First-principles data

Compound; Space group; Case; Method; Result
Mg₂B₂₄C; P4̄n2, tetragonal; p-type carriers; HSE06+SOC; "maximum power factor divided by relaxation time at room temperature 24 ×10¹⁰ W/(m K² s); maximum power factor divided by relaxation time at 600 K 50 ×10¹⁰ W/(m K² s); maximum power factor divided by relaxation time at 900 K 69 ×10¹⁰ W/(m K² s)"
CdAl₄Sb₄S; R3m, rhombohedral; p-type carriers; HSE06+SOC; "Seebeck coefficient S at T = 900 K and doping concentration 1e+18 cm⁻³ 516 μV/K; Seebeck coefficient S at T = 900 K and doping concentration 1e+19 cm⁻³ 322 μV/K; Seebeck coefficient S at T = 900 K and doping concentration 1e+20 cm⁻³ 161 μV/K; Seebeck coefficient S at T = 900 K and doping concentration 1e+21 cm⁻³ 74 μV/K"
Sr₄BiSbO; I4mm, tetragonal; negative charge carriers (e⁻); r2SCAN+SOC; "Seebeck coefficient S at T = 600 K and doping concentration 1e+18 cm⁻³ -439 μV/K; Seebeck coefficient S at T = 600 K and doping concentration 1e+19 cm⁻³ -248 μV/K; Seebeck coefficient S at T = 600 K and doping concentration 1e+20 cm⁻³ -104 μV/K"
beta-yttrium fluoride; -; -; r2SCAN; "pressure shift rate of the highest-frequency vibrational mode 5.6 cm-1/GPa; γi of the highest-frequency mode 1.27; smallest Gruneisen parameter of phonon modes at 50 cm-1 and above -0.5; bulk modulus B 116 GPa"